DFT results

[hybrid DFT (HSE06)] monoclinic HfO2 (space group P21/c), C on O's site next to Sn on Hf's site, charge +1, spin 1/2, on the O site with 3 Hf at a mean 2.08 Å, about C1 symmetry, nucleus: O with 3 Hf at 2.10 to 2.16 Å, 2.72 Å from the atom with the most spin (remark: this charge is never the stable one): isotropic ¹⁷O hyperfine coupling a = -12.3 MHz, axial ¹⁷O hyperfine coupling b (A∥ = a + 2b) = -5.40 MHz, quadrupole coupling eQVzz/h of ¹⁷O = 1.25 MHz, field-gradient asymmetry η = 0.53, net spin on the atom (in its Voronoi cell) = 0.035 electrons, net s spin on the atom (in its PAW sphere) = 0.002 electrons